compound & space group & observed & functional & result \\
\hline
chalcopyrite cadmium germanium phosphide & - & band gap = 1.72 eV (chalcopyrite) & HSE06 hybrid DFT & calculated band gap 1.75 eV \\
Mn$_2$SbI & #166 & - & r²SCAN+rVV10 & magnetic moment 0.00 μB per atom \\